LDA gives the (11-20) surface of CaMgCu2P2 [P-3m1] (3.9 Å film) an electron affinity of 4.04 eV.

r2SCAN gives a neutral La antisite on the Li site (site 2 of 3) in monoclinic Li3LaAt6 [C2] (30-atom simulation cell) a mean outward shift of the defect site's first shell of neighbours of 0.189 Å and a largest shift of a host atom of 0.388 Å.

vdW-DF2 predicts that monoclinic Pt4NiCuAl9 [Cm] has a density of states within about 0.4 eV of the Fermi level of 0.465 states/eV per atom.

r2SCAN predicts that monoclinic Sr3LaPd4As4 [C2/m] has a volume of 23.3 Å³/atom.

PBEsol gives an I substitutional on Te in tetragonal Hg4S2SeTe [I-42m] (1 out of 4) a substitution energy of -0.21 eV.

AM05 gives a neutral vacant Ag site in cubic ScAgZn2 [Fm-3m] (32-atom simulation cell) a density of states within about 0.4 eV of the Fermi level of 0.442 states/eV per atom.

HSE06 gives a (001) slab of orthorhombic SrCuS2 [Cmcm] (4.5 Å thick film) a computed smallest direct gap of 1.271 eV.

r2SCAN+SOC gives tetragonal MgLa12In3 [P4/mmm] a density of states within about 0.4 eV of the Fermi level of 1.233 states/eV per atom.

MACE-MPA-0 (machine-learned potential) gives the neutral P self-interstitial in triclinic In5AlP3As3 [P1] (24-atom supercell, elemental reference states) a formation energy of 1.77 eV.

HSE12 predicts that tetragonal Mn4Co3Ni [I4/mmm] has a net magnetic moment of 2.51 μB/atom.

HSE06 gives a neutral Sr vacancy in Sr2MgIr3Sb4 [P-4m2] (30-atom cell) a density of states within about 0.4 eV of the Fermi level of 0.445 states/eV per atom.

rev-vdW-DF2 gives a neutral vacant N site (site 1 of 4) in monoclinic NbW2AlN4 [Pm] (32-atom simulation cell) (remark: doubtful: the average over energy may be far from the value at the Fermi level itself, and can even change the other way) a density of states within about 0.4 eV of the Fermi level of 0.415 states/eV per atom.

r2SCAN predicts that the (11-20) surface of CaYS2 [P63/mmc] (7.7 Å film) has a work function of 2.53 eV.

PBEsol gives a neutral Sb-on-As antisite in Ga5PAs2Sb2 [I-4m2] (30-atom cell) a computed gap between filled and empty levels of 0.121 eV.

PBE0-1/3 gives triclinic SnSi3As4S4 [P1] (remark: doubtful: it includes the strain energy of another functional's geometry) an energy of mixing from SiAsS and SnAsS in the P-1 structure of 10.91 meV/atom.

PET-OMat-S (machine-learned potential) gives tetragonal SrPd2InSi [P4/nmm] a bulk modulus of 80 GPa.